Calculated properties

[GFN1-xTB (tight binding)] Ge2C (No. 164): density of states N(E) averaged over approximately E_F ± 0.2 eV = 0.507 states/eV per atom
[MACE-MPA-0 (machine-learned potential)] Cs4HfSnI12 (No. 166) (remark: without LO-TO splitting): top zone-centre optical mode = 163 cm^-1